Relaxed structures from a DFT study of the reaction SiH3N(CH3)2* → N(CH3)2* + SiH3* on Si-terminated tetragonal MoSi2(112) precovered with 14.5 F per nm²

They can include metastable forms and reference structures, such as a clean host or a free molecule. Learned potentials proposed many of the starting structures, and made any amorphous part.

A slab (F18Mo24Si60), relaxed in rev-vdW-DF2 with the first 48 atoms held:
102
Lattice="12.8556 0 0 -3.222 9.6417 0 0 0 25" pbc="T T F"
Si 3.178 3.18 6
Si 9.606 3.18 6
Si -0.039 6.394 6
Si 6.389 6.394 6
Si 3.172 9.608 6
Si 9.6 9.608 6
Si 5.609 2.397 6.673
Si 12.036 2.397 6.673
Si 2.392 5.611 6.673
Si 8.82 5.611 6.673
Si -0.825 8.825 6.673
Si 5.603 8.825 6.673
Mo 1.581 1.583 7.321
Mo 8.009 1.583 7.321
Mo 4.793 4.797 7.321
Mo 11.22 4.797 7.321
Mo 1.576 8.011 7.321
Mo 8.004 8.011 7.321
Si 3.982 0.769 7.968
Si 10.41 0.769 7.968
Si 0.765 3.983 7.968
Si 7.193 3.983 7.968
Si 3.977 7.197 7.968
Si 10.404 7.197 7.968
Si 3.196 3.199 8.641
Si 9.624 3.199 8.641
Si -0.02 6.413 8.641
Si 6.407 6.413 8.641
Si 3.191 9.627 8.641
Si 9.619 9.627 8.641
Mo 5.597 2.385 9.289
Mo 12.024 2.385 9.289
Mo 2.38 5.599 9.289
Mo 8.808 5.599 9.289
Mo -0.836 8.813 9.289
Mo 5.591 8.813 9.289
Si 1.57 1.571 9.937
Si 7.997 1.571 9.937
Si 4.781 4.785 9.937
Si 11.209 4.785 9.937
Si 1.564 7.999 9.937
Si 7.992 7.999 9.937
Si 4 0.787 10.609
Si 10.428 0.787 10.609
Si 0.784 4.001 10.609
Si 7.212 4.001 10.609
Si 3.995 7.215 10.609
Si 10.423 7.215 10.609
Mo 3.189 3.19 11.223
Mo 9.588 3.179 11.227
Mo -0.031 6.395 11.226
Mo 6.397 6.382 11.232
Mo 3.178 9.614 11.242
Mo 9.593 9.611 11.22
Si 5.541 2.385 11.891
Si 2.345 5.594 11.912
Si 5.645 8.731 11.865
Si 11.964 2.368 12.018
Si 8.782 5.565 12.095
Si -0.873 8.777 12.054
Si 1.601 1.605 12.479
Si 7.987 1.578 12.466
Si -1.617 4.836 12.471
Si 4.804 4.789 12.457
Si 8.07 8.034 12.491
Si 1.608 8.06 12.506
Mo 4.017 0.82 13.157
Mo 10.35 0.786 13.245
Mo 0.831 4.04 13.156
Mo 4.007 7.169 13.167
Mo 7.157 3.948 13.259
Mo -2.387 7.237 13.309
Si 3.083 9.556 13.826
Si 2.833 2.838 14.141
Si -0.418 5.949 14.278
Si 5.384 8.973 14.277
Si 9.052 9.156 14.381
Si 5.673 2.326 14.521
Si 8.808 2.505 14.549
Si 2.334 5.723 14.501
Si 5.583 5.758 14.52
F 0.568 0.722 14.638
F 0.977 7.003 14.809
F -0.117 3.072 14.981
Si 11.391 2.109 15.086
Si 8.085 5.234 15.126
F 9.488 6.122 15.091
F -0.037 9.544 15.078
F 10.299 3.481 15.312
F 7.067 6.658 15.35
Si -1.213 8.48 15.649
F 2.668 2.668 15.741
F -0.783 5.379 15.743
F 8.568 8.687 15.847
F 8.402 1.957 16.016
F 5.126 5.227 15.974
F 5.548 2.235 16.118
F 2.474 5.476 16.079
F 11.481 1.678 16.608
F 8.121 4.755 16.641
F -0.371 7.639 16.715
F -1.991 9.377 16.718
